| Crystal | Symmetry | Case | Method | Remark | Result |
|---|---|---|---|---|---|
| bare anatase TiO2(001) | - | etch step NF3(g) → 2 F (each on 1 Ti) + NF (on 1 O), with the surface's Ti-O and Ti-O parted (NF3 breaking its N-F bond), 1.28 nm² cell | rev-vdW-DF2//r2SCAN+rVV10 | not checked against measurements; the surface is metastable, as it has a lower form | E_ads of the reactant prior to reaction (more negative = stronger binding) -0.23 eV; energy change from the separated reactants to the product -4.66 eV |
| beta-gallium(III) oxide | - | Al interstitial (Alᵢ), charge +3 | r2SCAN + T-matrix | not checked against measurements; the defect's scattering is probably a little low; a charged defect's resonance can depend on the cell's size | first (lowest) phonon-scattering resonance frequency, from phase shifts, whether sharp or broad 2.8 THz |
| SiBrI₂* → SiBrI* + I* on the Mo/Si-terminated (110) surface of tetragonal MoSi₂ | - | - | harmonic transition-state theory on optB88-vdW//rev-vdW-DF2 | the same calculation in rev-vdW-DF2 missed its lab check on barriers; further bonds break past the saddle | log10 k_fwd (s⁻¹) at 200 °C 11.3; log10 k_fwd (s⁻¹) at 300 °C 11.5; log10 k_fwd (s⁻¹) at 400 °C 11.6; base-10 logarithm of the per-site reverse rate constant in s⁻¹ at 300 °C and unit coverages 9.4 |
| reaction Pt(CH2CHCH2)2* → Pt(CH2CHCH2)* + CH2CHCH2* on Si-terminated PtSi(011) (axes b < a < c) precovered with 15.8 Si per nm² | - | 1.58 nm² cell | harmonic transition-state theory on optB88-vdW//rev-vdW-DF2 | the same calculation in rev-vdW-DF2 missed its lab check on clean surfaces' barriers; the surface itself rearranges; the barrier may be far too high, as the path may not begin at the reactant's lowest pose; the search may have missed a lower arrangement of the layer; may be too fast, as any rise to the separated fragments isn't counted | log10 k_fwd (s⁻¹) at 200 °C 4.9; log10 k_fwd (s⁻¹) at 300 °C 6.2; log10 k_fwd (s⁻¹) at 400 °C 7.1 |
| hydroxylated monoclinic HfO2(-111), with 2.3 terminal OH and 2.3 bridging OH per nm² | - | surface O atom (bonded to Hf, and to Si of the adsorbate; accepting an H bond from O; level with the adsorbate-free surface's top heavy atom) beside the adsorbed product of the step O-H* + SiH2(NEt2)2 → O-SiH2(NEt2)* + HNEt2, coverage 0.76 per nm² | r2SCAN on r2SCAN+rVV10 geometries | the product may have lower forms | O Bader charge (ground state) -1.50 e; Q_Bader of O (final state, incl. core-hole charge) -0.86 e |
| amorphous phase of In-Ga-Zn-O with 1:2:1 cation stoichiometry | - | In atom (with a share of the trapped electrons; neighbours O at 2.06, 2.15, 2.33 and 2.64 Å; nearest metal Zn at 2.53 Å; 3.44 Å from the defect) at interstitial H (charge -1; as a hydroxyl; nearest metals Zn at 2.3 Å, Zn at 2.4 Å, Ga at 2.6 Å, Zn at 2.8 Å and Ga at 3.1 Å) | HSE06 on r2SCAN geometries | such values missed their lab check, which had only other elements; a learned potential made the glass; metals trap two of the electrons, and in HSE06 such forms are almost never as stable as charge +1; the sign means little, as η is near 1 | ¹¹⁵In NQCC (C_Q) -411 MHz; quadrupolar asymmetry parameter ηQ 0.92 |
| wurtzite AlN | P63mc | interstitial O, net spin 1 μB at charge +1 and 0 μB at charge 0 | HSE | the same atoms are lower as another defect; other motions may carry the capture; from an extrapolated curve; such barriers missed their lab check, and real ones can be far lower | Marcus barrier for conduction-band electron capture by the +1 charge state 1.75 eV |
| amorphous In-Zn oxide (In:Zn = 1:3) | - | In atom (with a share of the trapped electrons; neighbours O at 2.20, 2.28, 2.29, 2.30 and 2.47 Å; nearest metal Zn at 2.68 Å; 2.16 Å from the defect) at an O vacancy holding one H (charge -1; as H on metal; the missing O was bonded to 1 In and 3 Zn; nearest metals Zn at 1.9 Å, Zn at 2.0 Å, Zn at 2.1 Å, In at 2.2 Å and Zn at 3.1 Å) | r²SCAN | not checked against measurements; a learned potential made the glass; it may ionize in a larger cell; metals trap two of the electrons, and in HSE06 such forms are almost never as stable as charge +1; without the cell's charged background, about 0.2 eV higher per unit of positive charge; with the core hole its sign may differ | initial-state indium 1s core-electron binding energy minus its mean value in the film without defects 0.01 eV; initial-state In 1s core-level shift (CLS) from the same atom's binding energy in the pristine structure 0.12 eV |
| wurtzite AlN with Mg on 12.5% of the cation sites and Hf on 12.5% of the cation sites, with the dopants confined to every second basal plane | - | stress-free, Al36Mg6Hf6N48 cell, uniform polarization reversal through the layered hexagonal structure | r2SCAN+rVV10 | - | transition-state volume per cation 21.26 Å^3; c/a at the transition state 1.293; calculated electronic band gap (at the transition state) 2.07 eV |
| rock salt Al0.67Sc0.33N with Hf on 4.17% of the cation sites and C on 4.17% of the anion sites | - | stress-free, one quasi-random Al30Sc16Hf2C2N46 cell | r²SCAN | the same calculation in r2SCAN+rVV10 missed its lab check | energy difference from the wurtzite phase, E − E_wurtzite 145.8 meV per formula unit |
| amorphous phase of In-Ga-Zn-O with 3:1:2 cation stoichiometry | - | O atom (bonded to 1 In, 1 Ga and 1 Zn; to 1 In, 1 Ga and 2 Zn without the defect; 4.00 Å from the defect) at interstitial H (charge -1; as a hydroxyl; nearest metals Ga at 2.3 Å, Zn at 2.5 Å, In at 2.6 Å, In at 2.8 Å and Zn at 2.8 Å) | HSE06 on r2SCAN geometries | such values missed their lab check; a learned potential made the glass; it may ionize in a larger cell; metals trap two of the electrons, and in HSE06 such forms are almost never as stable as charge +1 | C_Q (e²qQ/h) of ¹⁷O 4.92 MHz |
| amorphous Ga-Zn oxide (Ga:Zn = 1:2) | - | metal with a share of the trapped electrons at an O vacancy holding one H (charge -1; with two electrons trapped on metals) | HSE06 on r2SCAN geometries | such values missed their lab check; a learned potential made the glass; some sites may ionize in a larger cell; some sites include a lasting rearrangement of the glass; most sites are probably less stable than at charge +1 | arithmetic mean of the unsigned ⁶⁷Zn quadrupole couplings C_Q (eQV_zz/h) at 25 such zinc sites 25.6 MHz; smallest magnitude of C_Q = e²qQ/h for ⁶⁷Zn among 25 sites where the species is Zn 12.0 MHz; largest absolute ⁶⁷Zn NQCC (C_Q) of 25 sites with Zn in that position 44.8 MHz; 1σ spread in the magnitude of C_Q(⁶⁷Zn) across 25 Zn sites 8.9 MHz; mean magnitude of the nuclear quadrupole coupling constant C_Q of ⁶⁷Zn over the 3 sites bonded to 2 O 42.4 MHz; mean magnitude of the nuclear quadrupole coupling constant C_Q of ⁶⁷Zn over the 21 sites bonded to 3 O 23.2 MHz |